Computed values

Task: estimate the PET-MAD-S 1.6 (machine-learned potential) result for ordered Cd₀.₆₂₅Zn₀.₃₇₅S₀.₃₇₅Se₀.₆₂₅ (P3m1).
Answer: bulk modulus B_0 55 GPa

Q: What does r2SCAN give for a (100)-oriented Al₂Ga₃InN₆ surface (C2) (14.4 Å thin film)?
A: The computed E_gap is 1.95 eV.